First-principles data

DFT-r2SCAN gives GdAsO in Imm2 a modulus of rigidity of 39 GPa and an elastic modulus (E) of 102 GPa.